DFT results

formula, case, functional, remark, result
a-In-Zn-O (cation ratio In:Zn = 1:5), "O atom (of a hydroxyl; neighbours Zn at 1.97 Å (which has 4 O), Zn at 2.01 Å (4 O), Zn at 2.02 Å (4 O); H at 1.032 Å; 1.03 Å from the defect) at interstitial H (charge +1; as a hydroxyl; nearest metals Zn at 2.3 Å, Zn at 2.3 Å, Zn at 2.6 Å, Zn at 2.6 Å and Zn at 2.7 Å), broadened by 1 eV, energy scale aligned to the experimental peak of ZnO", r²SCAN with a full core hole, not checked against measurements; a learned potential made the glass, O K-edge absorption intensity at the top of peak 1 of 3 (as a cross section) 0.99 Mb; peak absorption cross section at the oxygen K edge (2nd peak out of 3) 1.01 Mb; O K-edge absorption cross section at the 3rd of 3 peaks 1.33 Mb
amorphous In-Ga-Zn-O (In:Ga:Zn = 3:2:1), "O atom (of a hydroxyl; neighbours Ga at 2.05 Å (which has 6 O), In at 2.26 Å (5 O), In at 2.54 Å (5 O); H at 0.984 Å; 0.98 Å from the defect) at interstitial H (charge +1; as a hydroxyl; nearest metals Ga at 2.4 Å, In at 2.6 Å, Zn at 2.6 Å, Ga at 2.8 Å and In at 3.1 Å), broadened by 1 eV, energy scale aligned to the experimental peak of ZnO", r²SCAN with half a core hole, not checked against measurements; a learned potential made the glass, O K-edge peak absorption cross section (single peak) 1.53 Mb
amorphous In-Ga-Zn-O (In:Ga:Zn = 1:4:1), "O atom (neighbours Ga at 1.85 Å (which has 4 O), Ga at 1.98 Å (5 O), In at 2.20 Å (6 O), Zn at 2.24 Å (5 O)), quenched structure 3, no defects, broadening of 1 eV, energy axis shifted so the ZnO peak matches experiment", r²SCAN with a full core hole, not checked against measurements; a learned potential made the glass, O K-edge absorption intensity at the top of peak 1 of 2 (as a cross section) 1.50 Mb; peak absorption cross section at the oxygen K edge (2nd peak out of 2) 0.35 Mb
amorphous In-Ga-Zn-O (In:Ga:Zn = 2:1:2), "O atom (neighbours Ga at 1.87 Å (which has 4 O), In at 2.08 Å (5 O), In at 2.19 Å (6 O); 3.76 Å from the defect) at an O vacancy (charge 0; the missing O was bonded to 2 In, 1 Ga and 1 Zn; nearest metals Zn at 1.5 Å, Ga at 1.6 Å, In at 2.7 Å, In at 2.7 Å and Zn at 3.2 Å), broadened by 1 eV, energy scale aligned to the experimental peak of ZnO", r²SCAN with half a core hole, not checked against measurements; a learned potential made the glass, O K-edge absorption intensity at the top of peak 1 of 3 (as a cross section) 1.01 Mb; peak absorption cross section at the oxygen K edge (2nd peak out of 3) 1.02 Mb; O K-edge absorption cross section at the 3rd of 3 peaks 0.50 Mb
a-Ga-Zn-O (cation ratio Ga:Zn = 5:1), "O atom (neighbours Ga at 1.89 Å (which has 4 O), Ga at 1.90 Å (4 O), Ga at 2.02 Å (5 O), Ga at 2.05 Å (5 O); 3.69 Å from the defect) at an O vacancy (charge +2; the missing O was bonded to 3 Ga; nearest metals Ga at 1.8 Å, Ga at 1.9 Å, Ga at 2.6 Å, Ga at 3.2 Å and Ga at 3.3 Å), broadened by 1 eV, energy scale aligned to the experimental peak of ZnO", LAK with a full core hole on r²SCAN geometries, not checked against measurements; a learned potential made the glass; includes a lasting rearrangement of the glass, O K-edge absorption intensity at the top of peak 1 of 3 (as a cross section) 1.39 Mb; peak absorption cross section at the oxygen K edge (2nd peak out of 3) 0.93 Mb; O K-edge absorption cross section at the 3rd of 3 peaks 0.60 Mb
a-InGaZnO₄ (cooling rate 3 K/ps), "O atom (neighbours Ga at 1.87 Å (which has 4 O), Ga at 1.88 Å (4 O), In at 2.21 Å (5 O)), quenched structure 6, no defects, broadening of 1 eV, energy axis shifted so the ZnO peak matches experiment", r²SCAN with a full core hole, not checked against measurements; a learned potential made the glass, O K-edge absorption intensity at the top of peak 1 of 2 (as a cross section) 0.91 Mb; peak absorption cross section at the oxygen K edge (2nd peak out of 2) 1.10 Mb
amorphous In-Ga-Zn-O (In:Ga:Zn = 1:3:6), "O atom (neighbours Zn at 1.91 Å (which has 4 O), In at 2.09 Å (5 O), In at 2.10 Å (5 O); 1.72 Å from the defect) at an O vacancy (charge +2; the missing O was bonded to 3 In and 1 Zn; nearest metals Zn at 2.4 Å, In at 2.4 Å, In at 2.5 Å, In at 2.7 Å and In at 2.9 Å), broadened by 1 eV, energy scale aligned to the experimental peak of ZnO", r²SCAN with half a core hole, not checked against measurements; a learned potential made the glass; includes a lasting rearrangement of the glass, O K-edge absorption intensity at the top of peak 1 of 3 (as a cross section) 1.29 Mb; peak absorption cross section at the oxygen K edge (2nd peak out of 3) 0.58 Mb; O K-edge absorption cross section at the 3rd of 3 peaks 0.67 Mb
a-Ga-Zn-O (cation ratio Ga:Zn = 1:1), "O atom (neighbours Ga at 1.83 Å (which has 4 O), Zn at 1.94 Å (4 O), Zn at 2.02 Å (4 O); 3.4 Å from the defect) at an O vacancy (charge 0; the missing O was bonded to 1 Ga and 3 Zn; nearest metals Ga at 1.6 Å, Zn at 1.8 Å, Zn at 2.5 Å, Zn at 2.7 Å and Ga at 3.6 Å), broadened by 1 eV, energy scale aligned to the experimental peak of ZnO", LAK with a full core hole on r²SCAN geometries, not checked against measurements; a learned potential made the glass, O K-edge absorption intensity at the top of peak 1 of 3 (as a cross section) 0.89 Mb; peak absorption cross section at the oxygen K edge (2nd peak out of 3) 0.83 Mb; O K-edge absorption cross section at the 3rd of 3 peaks 0.64 Mb
amorphous In-Ga-Zn-O (In:Ga:Zn = 2:1:3), "O atom (neighbours Zn at 2.00 Å (which has 4 O), In at 2.12 Å (5 O), In at 2.20 Å (4 O), Zn at 2.27 Å (5 O); 2.88 Å from the defect) at an O vacancy (charge 0; the missing O was bonded to 3 In and 1 Zn; nearest metals Zn at 1.9 Å, In at 1.9 Å, In at 2.1 Å, In at 2.3 Å and Ga at 3.3 Å), broadened by 1 eV, energy scale aligned to the experimental peak of ZnO", r²SCAN with half a core hole, not checked against measurements; a learned potential made the glass, O K-edge absorption intensity at the top of peak 1 of 5 (as a cross section) 0.60 Mb; peak absorption cross section at the oxygen K edge (2nd peak out of 5) 0.79 Mb; O K-edge absorption cross section at the 3rd of 5 peaks 0.99 Mb; photoabsorption cross-section σ at O K-edge peak 4 of 5 1.02 Mb; photoabsorption cross-section σ at O K-edge peak 5 of 5 0.38 Mb
amorphous In-Ga-Zn-O (In:Ga:Zn = 4:1:1), "O atom (neighbours Ga at 1.88 Å (which has 4 O), In at 2.20 Å (5 O), In at 2.22 Å (6 O), In at 2.32 Å (6 O)), quenched structure 7, no defects, broadening of 1 eV, energy axis shifted so the ZnO peak matches experiment", r²SCAN with a full core hole, not checked against measurements; a learned potential made the glass, O K-edge absorption intensity at the top of peak 1 of 3 (as a cross section) 1.27 Mb; peak absorption cross section at the oxygen K edge (2nd peak out of 3) 0.90 Mb; O K-edge absorption cross section at the 3rd of 3 peaks 0.69 Mb
amorphous Ga-Zn oxide (Ga:Zn = 1:5), "O atom (neighbours Ga at 1.79 Å (which has 4 O), Zn at 1.92 Å (4 O), Zn at 1.93 Å (4 O)), defect-free, quenched sample 2, 1 eV broadening, energy scale calibrated to ZnO's measured peak", LAK with a full core hole on r²SCAN geometries, not checked against measurements; a learned potential made the glass, O K-edge absorption intensity at the top of peak 1 of 2 (as a cross section) 1.05 Mb; peak absorption cross section at the oxygen K edge (2nd peak out of 2) 0.43 Mb
amorphous In-Ga-Zn-O (In:Ga:Zn = 1:1:2), "O atom (neighbours Zn at 1.90 Å (which has 4 O), Zn at 2.04 Å (4 O), In at 2.14 Å (5 O), In at 2.39 Å (6 O)), quenched structure 8, no defects, broadening of 1 eV, energy axis shifted so the ZnO peak matches experiment", r²SCAN with a full core hole, not checked against measurements; a learned potential made the glass, O K-edge absorption intensity at the top of peak 1 of 4 (as a cross section) 1.00 Mb; peak absorption cross section at the oxygen K edge (2nd peak out of 4) 0.67 Mb; O K-edge absorption cross section at the 3rd of 4 peaks 0.64 Mb; photoabsorption cross-section σ at O K-edge peak 4 of 4 0.47 Mb
amorphous In-Zn oxide (In:Zn = 1:1), "O atom (neighbours Zn at 1.91 Å (which has 4 O), Zn at 2.00 Å (4 O), Zn at 2.01 Å (4 O), In at 2.13 Å (4 O); 2.89 Å from the defect) at an O vacancy (charge 0; the missing O was bonded to 1 In and 2 Zn; nearest metals Zn at 1.4 Å, Zn at 1.7 Å, In at 1.9 Å, Zn at 3.4 Å and Zn at 3.5 Å), 1 eV broadening, energy scale calibrated to ZnO's measured peak", r²SCAN with a full core hole, not checked against measurements; a learned potential made the glass, O K-edge absorption intensity at the top of peak 1 of 2 (as a cross section) 1.03 Mb; peak absorption cross section at the oxygen K edge (2nd peak out of 2) 1.01 Mb
amorphous In-Ga oxide (In:Ga = 2:1), "O atom (neighbours Ga at 1.79 Å (which has 4 O), In at 2.10 Å (6 O), In at 2.13 Å (6 O)), defect-free, quenched sample 3, 1 eV broadening, energy scale calibrated to ZnO's measured peak", LAK with a full core hole on r²SCAN geometries, not checked against measurements; a learned potential made the glass, O K-edge absorption intensity at the top of peak 1 of 3 (as a cross section) 0.87 Mb; peak absorption cross section at the oxygen K edge (2nd peak out of 3) 0.98 Mb; O K-edge absorption cross section at the 3rd of 3 peaks 0.36 Mb
a-Ga-Zn-O (cation ratio Ga:Zn = 1:2), "O atom (neighbours Ga at 1.89 Å (which has 4 O), Ga at 1.90 Å (5 O), Zn at 2.01 Å (4 O), Zn at 2.45 Å (5 O)), quenched structure 1, no defects, broadening of 1 eV, energy axis shifted so the ZnO peak matches experiment", r²SCAN with a full core hole, not checked against measurements; a learned potential made the glass, O K-edge absorption intensity at the top of peak 1 of 4 (as a cross section) 1.09 Mb; peak absorption cross section at the oxygen K edge (2nd peak out of 4) 0.87 Mb; O K-edge absorption cross section at the 3rd of 4 peaks 0.78 Mb; photoabsorption cross-section σ at O K-edge peak 4 of 4 0.31 Mb
amorphous In-Ga-Zn oxide (In:Ga:Zn = 2:3:1), "O atom (neighbours Ga at 1.83 Å (which has 4 O), Ga at 1.87 Å (4 O), In at 2.00 Å (5 O)), defect-free, quenched sample 4, 1 eV broadening, energy scale calibrated to ZnO's measured peak", LAK with a full core hole on r²SCAN geometries, not checked against measurements; a learned potential made the glass, O K-edge absorption intensity at the top of peak 1 of 4 (as a cross section) 1.16 Mb; peak absorption cross section at the oxygen K edge (2nd peak out of 4) 1.15 Mb; O K-edge absorption cross section at the 3rd of 4 peaks 0.56 Mb; photoabsorption cross-section σ at O K-edge peak 4 of 4 0.43 Mb
amorphous In-Ga-Zn-O (In:Ga:Zn = 2:1:1), "O atom (neighbours Ga at 1.82 Å (which has 4 O), In at 2.10 Å (5 O), In at 2.17 Å (6 O)), quenched structure 5, no defects, broadening of 1 eV, energy axis shifted so the ZnO peak matches experiment", r²SCAN with a full core hole, not checked against measurements; a learned potential made the glass, O K-edge absorption intensity at the top of peak 1 of 2 (as a cross section) 1.29 Mb; peak absorption cross section at the oxygen K edge (2nd peak out of 2) 0.85 Mb
amorphous In-Ga-Zn-O (In:Ga:Zn = 1:1:4), "O atom (neighbours Ga at 1.81 Å (which has 4 O), Zn at 1.86 Å (4 O), Zn at 1.93 Å (4 O)), quenched structure 6, no defects, broadening of 1 eV, energy axis shifted so the ZnO peak matches experiment", LAK with a full core hole on r²SCAN geometries, not checked against measurements; a learned potential made the glass, O K-edge absorption intensity at the top of peak 1 of 4 (as a cross section) 0.95 Mb; peak absorption cross section at the oxygen K edge (2nd peak out of 4) 0.94 Mb; O K-edge absorption cross section at the 3rd of 4 peaks 0.47 Mb; photoabsorption cross-section σ at O K-edge peak 4 of 4 0.48 Mb
amorphous In-Ga-Zn-O (In:Ga:Zn = 1:3:2), "O atom (neighbours Ga at 1.85 Å (which has 4 O), Zn at 1.93 Å (4 O), In at 2.12 Å (4 O); 2.63 Å from the defect) at an O vacancy (charge +2; the missing O was bonded to 2 Ga; nearest metals Ga at 1.6 Å, Ga at 2.7 Å, Zn at 2.8 Å, Ga at 3.1 Å and In at 3.5 Å), broadened by 1 eV, energy scale aligned to the experimental peak of ZnO", r²SCAN with half a core hole, not checked against measurements; a learned potential made the glass; includes a lasting rearrangement of the glass, O K-edge absorption intensity at the top of peak 1 of 3 (as a cross section) 1.03 Mb; peak absorption cross section at the oxygen K edge (2nd peak out of 3) 0.91 Mb; O K-edge absorption cross section at the 3rd of 3 peaks 0.54 Mb
amorphous In-Ga oxide (In:Ga = 1:2), "O atom (of a hydroxyl; neighbours Ga at 1.90 Å (which has 4 O), Ga at 1.94 Å (4 O); H at 0.979 Å; 0.98 Å from the defect) at interstitial H (charge +1; as a hydroxyl; nearest metals Ga at 2.4 Å, Ga at 2.4 Å, Ga at 3.0 Å, Ga at 3.1 Å and In at 3.4 Å), 1 eV broadening, energy scale calibrated to ZnO's measured peak", r²SCAN with half a core hole, not checked against measurements; a learned potential made the glass, O K-edge absorption intensity at the top of peak 1 of 3 (as a cross section) 1.51 Mb; peak absorption cross section at the oxygen K edge (2nd peak out of 3) 1.35 Mb; O K-edge absorption cross section at the 3rd of 3 peaks 0.66 Mb
a-In-Ga-O (cation ratio In:Ga = 3:1), "O atom (of a hydroxyl; neighbours In at 2.24 Å (which has 6 O), In at 2.28 Å (5 O), In at 2.33 Å (6 O); H at 1.004 Å; 1.0 Å from the defect) at interstitial H (charge +1; as a hydroxyl; nearest metals In at 2.6 Å, In at 2.6 Å, In at 2.6 Å, In at 2.8 Å and In at 3.2 Å), broadened by 1 eV, energy scale aligned to the experimental peak of ZnO", r²SCAN with a full core hole, not checked against measurements; a learned potential made the glass; includes a lasting rearrangement of the glass, O K-edge absorption intensity at the top of peak 1 of 2 (as a cross section) 0.71 Mb; peak absorption cross section at the oxygen K edge (2nd peak out of 2) 1.45 Mb
amorphous In-Ga-Zn-O (In:Ga:Zn = 1:2:1), "O atom (neighbours Ga at 1.84 Å (which has 4 O), Ga at 1.90 Å (5 O), In at 2.39 Å (5 O)), quenched structure 6, no defects, broadening of 1 eV, energy axis shifted so the ZnO peak matches experiment", r²SCAN with half a core hole, not checked against measurements; a learned potential made the glass, O K-edge absorption intensity at the top of peak 1 of 2 (as a cross section) 1.11 Mb; peak absorption cross section at the oxygen K edge (2nd peak out of 2) 0.50 Mb
amorphous In-Ga-Zn-O (In:Ga:Zn = 2:2:1), "O atom (of a hydroxyl; neighbours Ga at 2.08 Å (which has 5 O), In at 2.23 Å (6 O), In at 2.33 Å (5 O); H at 0.973 Å; 0.97 Å from the defect) at interstitial H (charge +1; as a hydroxyl; nearest metals Ga at 2.5 Å, In at 2.7 Å, Ga at 2.8 Å, Zn at 2.8 Å and In at 2.9 Å), broadened by 1 eV, energy scale aligned to the experimental peak of ZnO", r²SCAN with half a core hole, not checked against measurements; a learned potential made the glass, O K-edge absorption intensity at the top of peak 1 of 2 (as a cross section) 1.15 Mb; peak absorption cross section at the oxygen K edge (2nd peak out of 2) 1.13 Mb
amorphous In-Ga oxide (In:Ga = 1:5), "O atom (neighbours Ga at 1.84 Å (which has 4 O), Ga at 1.85 Å (5 O), Ga at 1.95 Å (5 O)), defect-free, quenched sample 2, 1 eV broadening, energy scale calibrated to ZnO's measured peak", r²SCAN with half a core hole, not checked against measurements; a learned potential made the glass, O K-edge absorption intensity at the top of peak 1 of 2 (as a cross section) 1.20 Mb; peak absorption cross section at the oxygen K edge (2nd peak out of 2) 1.07 Mb